Relaxed structures from a DFT study of Be on Ga's site at the Ga core of the 30° Shockley partial in GaSb (F-43m)

They can include metastable forms and reference structures, such as a clean host or a free molecule. Learned potentials proposed many of the starting structures, and made any amorphous part.

The defect in the dipole's cell (BeGa287Sb288), relaxed in r2SCAN:
576
Lattice="23.1983 -21.2788 1.0439 21.9976 21.2788 -0.9209 0 0 17.3492" pbc="T T T"
Sb 13.516 10.178 -0.384
Ga 31.078 11.06 -0.304
Sb 18.605 6.638 -0.189
Sb 26.132 6.626 -0.152
Ga 21.113 7.515 -0.154
Ga 28.623 7.512 -0.213
Sb 21.085 10.17 -0.173
Sb 28.592 10.161 -0.221
Ga 16.04 11.054 -0.247
Ga 23.59 11.05 -0.167
Sb 16.067 13.721 -0.225
Ga 26.09 14.591 -0.164
Sb 23.713 3.086 -0.062
Ga 18.673 3.985 -0.111
Ga 26.203 3.974 -0.09
Sb 23.591 13.706 -0.135
Ga 18.588 14.599 -0.146
Sb 26.118 17.245 -0.088
Sb 18.65 17.259 -0.061
Ga 21.174 18.155 -0.032
Sb 21.356 -0.448 0.09
Ga 16.462 0.45 0.072
Ga 23.848 0.434 0.077
Sb 19.01 -3.984 0.234
Ga 21.504 -3.099 0.203
Sb 14.019 -0.483 0.164
Ga 14.039 -3.143 0.313
Ga 29.082 -3.093 0.281
Sb 31.694 -7.507 0.434
Sb 34.23 -3.883 0.439
Ga 11.61 -6.823 0.502
Ga 34.208 -6.57 0.541
Sb 11.627 -4.211 0.511
Sb 9.081 -7.586 0.644
Ga 6.606 -3.13 0.772
Ga 36.775 -3.043 0.885
Sb 6.644 -0.454 0.93
Ga 4.206 0.48 1.038
Sb 44.572 -0.457 1.179
Sb 36.917 -0.379 1.221
Ga 42.094 0.451 1.24
Sb 4.561 3.119 1.29
Ga 7.117 3.984 1.362
Sb 7.178 6.645 1.473
Ga 37.317 4.079 1.568
Sb 37.358 6.709 1.634
Be 34.86 0.729 1.745
Ga 9.716 7.496 1.692
Sb 12.363 3.041 1.838
Sb 34.878 3.12 1.782
Ga 32.371 7.553 1.812
Sb 32.348 10.194 1.837
Ga 12.254 11.092 1.758
Sb 14.811 6.633 1.869
Sb 29.89 6.644 1.947
Sb 17.31 10.178 1.936
Sb 10.363 -0.672 2.008
Ga 14.866 3.973 1.964
Ga 29.942 3.993 1.994
Sb 22.374 6.627 2.024
Ga 17.327 7.518 1.964
Ga 24.873 7.508 2.014
Sb 24.841 10.161 1.998
Ga 27.338 11.041 1.955
Ga 19.824 11.055 1.993
Sb 19.838 13.714 2.024
Sb 27.331 13.69 1.984
Ga 22.348 14.597 2.045
Sb 19.946 3.093 2.08
Sb 27.468 3.087 2.081
Ga 22.445 3.974 2.092
Sb 22.399 17.254 2.128
Ga 24.906 18.152 2.108
Sb 25.161 -0.452 2.236
Sb 32.782 -0.363 2.238
Ga 27.659 0.436 2.201
Ga 22.766 -17.262 2.334
Sb 17.616 -0.449 2.3
Ga 12.735 0.437 2.278
Ga 20.103 0.444 2.255
Sb 20.26 -18.162 2.362
Sb 22.834 -14.606 2.42
Ga 25.347 -13.721 2.434
Ga 22.837 -6.637 2.442
Sb 22.78 -3.984 2.378
Ga 17.757 -3.101 2.402
Ga 25.284 -3.104 2.385
Ga 17.856 -13.701 2.479
Sb 17.857 -11.054 2.514
Sb 25.374 -11.062 2.468
Ga 20.356 -10.171 2.468
Ga 27.891 -10.18 2.518
Sb 20.334 -7.519 2.457
Sb 27.892 -7.517 2.496
Ga 15.317 -6.659 2.539
Sb 15.276 -4.007 2.489
Sb 30.388 -3.959 2.486
Ga 32.898 -3.017 2.543
Ga 30.411 -6.627 2.578
Ga 10.336 -3.26 2.618
Sb 32.941 -11.103 2.685
Ga 12.85 -10.215 2.658
Sb 12.836 -7.575 2.694
Sb 35.471 -7.506 2.745
Ga 7.825 -6.713 2.827
Sb 7.841 -4.072 2.885
Ga 37.999 -6.651 2.972
Sb 38.047 -3.983 3.046
Ga 8.102 0.454 2.99
Ga 40.589 -3.119 3.153
Sb 3.042 -0.46 3.212
Ga 0.569 0.456 3.272
Sb 40.777 -0.45 3.369
Ga 38.305 0.494 3.367
Sb 8.428 3.068 3.517
Sb 38.526 3.143 3.701
Ga 36.121 7.559 3.831
Ga 10.996 3.879 3.932
Ga 33.616 4.077 3.916
Sb 10.994 6.571 3.893
Sb 33.621 6.709 3.972
Ga 13.513 7.497 4.012
Sb 13.516 10.177 3.954
Ga 31.093 11.057 4.022
Sb 18.598 6.631 4.149
Ga 28.63 7.522 4.119
Sb 28.598 10.171 4.113
Ga 16.036 11.064 4.09
Sb 16.054 13.734 4.113
Sb 16.154 3.09 4.176
Sb 31.18 3.124 4.18
Ga 18.667 3.974 4.229
Ga 26.204 3.975 4.24
Sb 26.14 6.628 4.179
Ga 21.108 7.511 4.184
Sb 21.086 10.168 4.163
Ga 23.592 11.051 4.17
Sb 23.602 13.709 4.2
Ga 18.578 14.603 4.191
Ga 26.106 14.596 4.17
Sb 26.155 17.254 4.245
Ga 31.368 0.479 4.316
Sb 23.717 3.088 4.269
Sb 18.631 17.264 4.277
Ga 21.152 18.155 4.306
Sb 21.402 -0.45 4.408
Sb 28.896 -0.456 4.409
Ga 16.297 0.446 4.439
Ga 23.887 0.437 4.387
Sb 23.994 -18.161 4.494
Ga 26.517 -17.263 4.512
Ga 21.514 -3.102 4.536
Ga 19.032 -17.259 4.551
Sb 19.083 -14.604 4.633
Sb 26.593 -14.607 4.605
Ga 21.586 -13.717 4.597
Sb 21.602 -11.061 4.633
Ga 24.111 -10.179 4.633
Sb 24.097 -7.522 4.619
Ga 19.079 -6.643 4.627
Ga 26.609 -6.647 4.649
Sb 19.023 -3.991 4.567
Sb 26.559 -3.989 4.576
Ga 29.073 -3.108 4.619
Sb 13.797 -0.478 4.555
Ga 29.118 -13.73 4.675
Sb 29.155 -11.066 4.7
Ga 16.606 -10.182 4.696
Sb 16.585 -7.534 4.691
Ga 14.013 -3.125 4.653
Sb 14.118 -11.087 4.79
Ga 31.68 -10.189 4.828
Sb 31.693 -7.511 4.775
Ga 11.547 -6.647 4.848
Sb 34.225 -3.903 4.783
Ga 34.212 -6.59 4.884
Sb 11.524 -3.979 4.863
Sb 9.074 -7.575 4.978
Ga 6.667 -3.144 5.101
Ga 36.775 -3.116 5.227
Sb 6.91 -0.479 5.207
Ga 4.41 0.452 5.329
Sb 44.472 -0.453 5.523
Sb 37.097 -0.453 5.569
Ga 41.986 0.458 5.587
Sb 4.589 3.108 5.616
Ga 7.132 3.977 5.681
Sb 7.19 6.641 5.798
Ga 37.367 4.083 5.918
Sb 37.363 6.717 5.989
Ga 9.723 7.494 6.024
Ga 34.841 0.713 6.093
Sb 34.853 3.304 6.133
Ga 12.254 11.089 6.097
Sb 12.325 3.024 6.193
Sb 14.799 6.618 6.212
Ga 32.363 7.553 6.164
Sb 32.346 10.195 6.174
Ga 14.848 3.951 6.31
Ga 29.92 4.005 6.344
Sb 29.88 6.652 6.287
Ga 17.318 7.509 6.3
Ga 24.876 7.505 6.347
Sb 17.307 10.172 6.267
Sb 24.841 10.158 6.334
Ga 27.337 11.035 6.293
Ga 19.823 11.051 6.326
Sb 27.326 13.684 6.328
Sb 19.953 3.092 6.414
Sb 27.451 3.088 6.42
Ga 22.45 3.973 6.427
Sb 22.377 6.626 6.358
Sb 19.841 13.711 6.352
Ga 22.352 14.597 6.374
Sb 22.406 17.255 6.45
Ga 24.914 18.158 6.429
Sb 17.649 -0.454 6.57
Sb 25.121 -0.457 6.581
Sb 32.578 -0.458 6.573
Ga 20.13 0.443 6.55
Ga 27.604 0.437 6.552
Sb 20.239 -18.163 6.706
Ga 22.752 -17.264 6.673
Sb 22.773 -3.987 6.719
Ga 17.76 -3.106 6.726
Ga 25.275 -3.109 6.724
Sb 22.823 -14.608 6.759
Ga 17.862 -13.696 6.821
Ga 25.336 -13.72 6.773
Sb 25.367 -11.063 6.806
Ga 20.356 -10.171 6.809
Sb 20.33 -7.519 6.8
Sb 27.881 -7.527 6.835
Ga 22.833 -6.641 6.783
Sb 15.28 -4.012 6.808
Sb 30.364 -3.982 6.832
Ga 12.577 0.424 6.777
Sb 17.856 -11.05 6.857
Ga 27.885 -10.188 6.859
Ga 15.323 -6.664 6.862
Ga 30.4 -6.647 6.921
Ga 32.893 -3.107 6.911
Sb 32.942 -11.105 7.022
Ga 12.85 -10.221 6.958
Sb 12.84 -7.582 6.957
Sb 35.471 -7.51 7.092
Ga 10.307 -3.255 7.142
Ga 7.819 -6.724 7.17
Ga 37.996 -6.648 7.324
Sb 7.818 -4.086 7.258
Sb 38.035 -3.978 7.422
Ga 40.58 -3.117 7.5
Sb 3.086 -0.45 7.464
Ga 0.605 0.458 7.536
Ga 7.936 0.478 7.494
Sb 10.292 -0.665 7.756
Sb 40.73 -0.448 7.753
Ga 38.243 0.496 7.877
Sb 8.39 3.088 7.871
Sb 38.51 3.148 8.079
Sb 10.985 6.576 8.235
Ga 36.109 7.582 8.184
Ga 10.975 3.89 8.281
Sb 33.612 6.713 8.326
Sb 13.517 10.176 8.292
Ga 33.597 4.075 8.366
Ga 13.508 7.498 8.351
Ga 16.04 11.055 8.425
Ga 31.079 11.057 8.355
Sb 16.068 13.722 8.446
Sb 16.175 3.086 8.511
Sb 31.155 3.129 8.518
Sb 18.606 6.637 8.484
Sb 26.131 6.625 8.519
Ga 21.115 7.513 8.52
Ga 28.621 7.513 8.467
Sb 21.086 10.169 8.499
Sb 28.592 10.162 8.453
Ga 23.591 11.049 8.507
Sb 23.591 13.705 8.537
Ga 18.59 14.598 8.523
Ga 26.091 14.59 8.508
Sb 23.71 3.085 8.611
Ga 18.676 3.983 8.562
Ga 26.199 3.972 8.588
Sb 26.118 17.245 8.583
Sb 18.653 17.257 8.603
Ga 21.175 18.156 8.635
Sb 28.847 -0.461 8.741
Ga 16.467 0.449 8.747
Ga 23.847 0.433 8.736
Ga 31.3 0.488 8.701
Sb 24.002 -18.162 8.82
Ga 26.525 -17.267 8.835
Sb 14.022 -0.483 8.838
Sb 21.355 -0.449 8.756
Ga 19.021 -17.26 8.898
Sb 26.597 -14.61 8.932
Ga 21.582 -13.721 8.939
Sb 19.008 -3.985 8.907
Sb 26.548 -3.995 8.914
Ga 21.503 -3.1 8.875
Sb 19.078 -14.605 8.977
Ga 29.125 -13.742 9.006
Sb 21.602 -11.065 8.972
Sb 29.155 -11.075 9.036
Ga 16.597 -10.177 9.037
Ga 24.109 -10.184 8.974
Sb 16.57 -7.528 9.032
Sb 24.094 -7.528 8.958
Ga 26.604 -6.651 8.988
Ga 19.066 -6.638 8.967
Ga 14.04 -3.144 8.987
Ga 29.056 -3.111 8.965
Sb 14.096 -11.052 9.131
Sb 31.689 -7.515 9.118
Ga 31.679 -10.193 9.166
Ga 11.61 -6.824 9.175
Ga 34.209 -6.59 9.228
Sb 11.628 -4.212 9.185
Sb 34.232 -3.904 9.152
Sb 9.082 -7.588 9.31
Ga 6.607 -3.132 9.444
Ga 36.776 -3.037 9.595
Sb 6.643 -0.456 9.599
Ga 4.206 0.479 9.703
Sb 44.573 -0.455 9.829
Ga 42.095 0.453 9.887
Sb 36.91 -0.381 10.031
Sb 4.561 3.118 9.962
Ga 7.117 3.983 10.036
Sb 7.179 6.644 10.147
Ga 37.311 4.072 10.289
Sb 37.355 6.706 10.328
Ga 9.716 7.494 10.367
Ga 12.256 11.087 10.436
Sb 12.364 3.04 10.512
Sb 34.829 3.232 10.516
Sb 14.812 6.632 10.544
Ga 32.346 7.591 10.499
Sb 32.338 10.222 10.51
Ga 14.868 3.972 10.639
Sb 29.88 6.646 10.629
Ga 17.328 7.516 10.637
Sb 17.311 10.177 10.607
Ga 27.339 11.042 10.631
Sb 10.363 -0.672 10.682
Ga 29.934 3.993 10.716
Sb 22.376 6.626 10.698
Ga 24.876 7.506 10.69
Sb 24.842 10.16 10.672
Ga 19.826 11.054 10.665
Sb 19.84 13.712 10.695
Sb 27.33 13.691 10.658
Ga 22.35 14.598 10.716
Sb 19.948 3.092 10.756
Sb 27.457 3.09 10.764
Ga 22.448 3.973 10.769
Sb 22.399 17.255 10.797
Ga 24.906 18.152 10.779
Sb 25.116 -0.457 10.916
Sb 32.51 -0.441 10.873
Ga 20.113 0.444 10.93
Ga 27.594 0.438 10.898
Sb 20.258 -18.164 11.038
Ga 22.763 -17.265 11.005
Sb 17.623 -0.447 10.974
Ga 12.736 0.437 10.952
Sb 22.832 -14.61 11.094
Ga 25.344 -13.727 11.108
Sb 25.367 -11.07 11.143
Ga 20.354 -10.173 11.144
Sb 20.33 -7.521 11.132
Ga 22.831 -6.641 11.118
Sb 22.771 -3.988 11.054
Ga 17.759 -3.1 11.077
Ga 25.272 -3.109 11.064
Ga 17.851 -13.699 11.163
Sb 17.854 -11.053 11.192
Ga 27.883 -10.193 11.194
Sb 27.875 -7.534 11.173
Ga 15.318 -6.656 11.214
Sb 15.278 -4.004 11.164
Sb 30.347 -3.989 11.171
Ga 32.852 -3.065 11.236
Ga 12.85 -10.211 11.336
Ga 30.39 -6.649 11.259
Ga 10.336 -3.26 11.291
Ga 34.804 0.715 11.341
Sb 32.942 -11.105 11.362
Sb 12.836 -7.571 11.369
Sb 35.479 -7.512 11.427
Ga 7.826 -6.717 11.497
Ga 38.009 -6.657 11.649
Sb 7.841 -4.074 11.558
Sb 38.068 -3.994 11.731
Ga 8.098 0.452 11.664
Ga 40.613 -3.125 11.828
Sb 3.044 -0.459 11.876
Ga 0.573 0.458 11.931
Sb 40.881 -0.468 12.044
Ga 38.419 0.409 12.117
Sb 8.427 3.067 12.191
Sb 38.54 3.094 12.388
Ga 36.112 7.571 12.518
Ga 10.996 3.878 12.606
Sb 10.994 6.569 12.568
Sb 13.519 10.174 12.631
Ga 33.624 4.181 12.678
Sb 33.592 6.787 12.662
Ga 13.513 7.495 12.687
Ga 31.088 11.067 12.705
Sb 18.6 6.631 12.823
Ga 28.629 7.524 12.804
Sb 21.086 10.169 12.838
Sb 28.596 10.174 12.791
Ga 16.039 11.058 12.765
Ga 23.592 11.052 12.845
Sb 16.062 13.725 12.788
Ga 26.105 14.598 12.846
Sb 16.156 3.09 12.851
Sb 31.211 3.097 12.855
Ga 18.669 3.975 12.905
Ga 26.204 3.974 12.929
Sb 26.139 6.628 12.859
Ga 21.11 7.512 12.859
Sb 23.602 13.71 12.874
Ga 18.585 14.595 12.867
Sb 26.152 17.256 12.919
Sb 23.717 3.088 12.951
Sb 18.643 17.253 12.954
Ga 21.16 18.152 12.981
Sb 28.815 -0.455 13.101
Sb 21.401 -0.449 13.094
Ga 16.301 0.446 13.113
Ga 23.886 0.438 13.085
Ga 31.282 0.419 13.053
Sb 23.995 -18.161 13.165
Ga 19.022 -17.263 13.226
Ga 26.518 -17.264 13.184
Sb 19.023 -3.989 13.244
Ga 21.514 -3.1 13.215
Sb 13.8 -0.477 13.229
Sb 19.086 -14.607 13.309
Sb 26.595 -14.607 13.279
Ga 21.586 -13.719 13.273
Ga 29.12 -13.729 13.35
Sb 21.601 -11.063 13.309
Ga 24.108 -10.182 13.309
Sb 24.09 -7.527 13.296
Ga 26.6 -6.652 13.326
Ga 19.08 -6.64 13.304
Sb 26.545 -3.997 13.254
Ga 14.014 -3.123 13.328
Ga 29.049 -3.102 13.304
Sb 29.156 -11.065 13.375
Ga 16.608 -10.174 13.373
Sb 16.586 -7.528 13.367
Sb 31.699 -7.507 13.449
Sb 14.121 -11.077 13.468
Ga 31.683 -10.185 13.503
Ga 11.547 -6.644 13.523
Sb 11.524 -3.976 13.538
Sb 34.248 -3.883 13.457
Ga 34.218 -6.57 13.553
Sb 9.071 -7.567 13.655
Ga 6.666 -3.147 13.776
Ga 36.82 -3.082 13.902
Sb 6.905 -0.48 13.882
Ga 34.907 0.705 13.866
Ga 4.402 0.452 14.004
Sb 44.519 -0.459 14.201
Sb 37.203 -0.46 14.304
Ga 42.052 0.456 14.265
Sb 4.587 3.109 14.291
Ga 7.131 3.976 14.356
Sb 7.19 6.641 14.473
Ga 37.35 4.071 14.576
Sb 37.369 6.707 14.657
Ga 9.723 7.495 14.698
Sb 34.882 3.208 14.757
Ga 12.255 11.095 14.77
Sb 12.325 3.023 14.867
Sb 14.8 6.617 14.887
Ga 32.351 7.583 14.863
Sb 17.308 10.171 14.944
Sb 32.341 10.217 14.864
Ga 14.847 3.951 14.985
Ga 29.945 3.988 15.003
Sb 22.376 6.628 15.035
Sb 29.883 6.643 14.965
Ga 17.319 7.508 14.976
Ga 24.875 7.507 15.025
Sb 24.84 10.16 15.01
Ga 27.336 11.038 14.971
Ga 19.824 11.05 15.004
Sb 19.842 13.709 15.032
Sb 27.324 13.687 15.004
Sb 32.768 -0.367 15.144
Sb 19.952 3.093 15.092
Sb 27.466 3.089 15.103
Ga 22.449 3.975 15.106
Ga 22.352 14.597 15.051
Sb 22.406 17.255 15.13
Ga 24.914 18.159 15.107
Sb 17.648 -0.453 15.248
Ga 20.128 0.445 15.233
Ga 22.758 -17.261 15.347
Sb 25.127 -0.453 15.284
Ga 27.613 0.438 15.273
Sb 20.251 -18.16 15.376
Sb 22.83 -14.605 15.433
Ga 25.341 -13.716 15.447
Sb 22.775 -3.985 15.397
Ga 17.76 -3.104 15.402
Ga 25.276 -3.105 15.405
Ga 17.86 -13.695 15.492
Sb 25.372 -11.058 15.48
Sb 17.859 -11.048 15.531
Ga 20.358 -10.169 15.484
Ga 27.889 -10.18 15.532
Sb 20.332 -7.517 15.476
Sb 27.89 -7.518 15.507
Ga 15.323 -6.66 15.539
Ga 22.834 -6.638 15.46
Sb 15.28 -4.009 15.483
Sb 30.384 -3.958 15.495
Ga 32.895 -3.011 15.543
Ga 12.575 0.424 15.451
Ga 12.849 -10.212 15.633
Sb 12.839 -7.575 15.633
Ga 30.408 -6.624 15.588
Sb 32.944 -11.103 15.696
Sb 35.473 -7.503 15.761
Ga 10.306 -3.255 15.817
Ga 7.818 -6.723 15.851
Sb 7.817 -4.085 15.935
Ga 38.004 -6.656 15.996
Sb 38.055 -3.994 16.087
Sb 3.09 -0.45 16.15
Ga 40.595 -3.121 16.174
Ga 0.611 0.458 16.23
Ga 7.932 0.477 16.169
Sb 10.289 -0.665 16.43
Sb 40.813 -0.459 16.425
Ga 38.354 0.482 16.52
Sb 8.389 3.088 16.546
Sb 38.532 3.141 16.727
Ga 36.113 7.587 16.84
Sb 10.984 6.577 16.909
Ga 10.975 3.89 16.955
Ga 33.657 4.035 16.984
Sb 33.633 6.683 16.981
Ga 13.507 7.5 17.025
Sb 16.173 3.086 17.186
Sb 31.201 3.117 17.177
Ga 31.488 0.477 17.348
Sb 28.977 -0.44 17.413
Sb 24.003 -18.16 17.497
Ga 26.526 -17.265 17.512
Ga 19.03 -17.255 17.567
Sb 19.088 -14.601 17.645
Sb 26.599 -14.608 17.608
Ga 21.589 -13.715 17.612
Sb 21.608 -11.059 17.646
Ga 24.115 -10.176 17.648
Sb 24.105 -7.519 17.632
Ga 19.067 -6.637 17.643
Sb 26.569 -3.981 17.587
Ga 29.126 -13.738 17.681
Sb 29.158 -11.07 17.71
Ga 16.599 -10.176 17.709
Sb 16.572 -7.527 17.707
Ga 26.616 -6.638 17.661
Sb 14.099 -11.049 17.801
Ga 31.681 -10.186 17.838
